Q: What does r²SCAN+rVV10 give for a free-standing (111) film of 10 cation layers cut from monoclinic (P21/c) Hf0.5Zr0.5O2 (Hf and Zr in alternate planes, bare) (remark: not checked against measurements)?
A: The mean M–(μ_2-O) bond distance on the face with the lower vacuum energy level is 2.00 angstrom, the ⟨q_Bader⟩ of O bound to 2 cations at the lower-E_vac surface is -1.26 e, the mean M–(μ_3-O) bond distance on the face with the lower vacuum energy level is 2.15 angstrom, the ⟨q_Bader⟩ of O bound to 3 cations at the lower-E_vac surface is -1.33 e, the mean M–(μ_4-O) bond distance on the face with the lower vacuum energy level is 2.21 angstrom and the ⟨q_Bader⟩ of O bound to 4 cations at the lower-E_vac surface is -1.35 e.

Task: estimate the r²SCAN+rVV10 result for a free-standing (010) film of 6 cation layers cut from antipolar orthorhombic (Pbca) ZrO2 (indexed on a 10.1 × 5.3 × 5.1 Å cell, at +3% biaxial strain, bare) (remark: not checked against measurements; it may have no barrier to the lower form; only metastable).
Answer: mean surface M–(μ_2-O) bond distance 1.97 angstrom, mean QTAIM charge of surface O with 2 nearest-neighbour cations -1.22 e, mean surface M–(μ_3-O) bond distance 2.12 angstrom, mean QTAIM charge of surface O with 3 nearest-neighbour cations -1.35 e, mean surface M–(μ_4-O) bond distance 2.22 angstrom and mean QTAIM charge of surface O with 4 nearest-neighbour cations -1.38 e

Q: What does r²SCAN+rVV10 give for a free-standing (101) slab of polar orthorhombic (Pca21) HfO₂ with 6 cation layers (polar axis c, bare) (remark: not checked against measurements; it may have no barrier to the lower form; only metastable)?
A: The mean cation–O bond length for 2-coordinate O on the negatively polarized surface is 1.98 angstrom, the average Bader charge of 2-fold cation-coordinated oxygen at the negatively polarized surface is -1.24 e, the mean cation–O bond length for 3-coordinate O on the negatively polarized surface is 2.11 angstrom and the average Bader charge of 3-fold cation-coordinated oxygen at the negatively polarized surface is -1.30 e.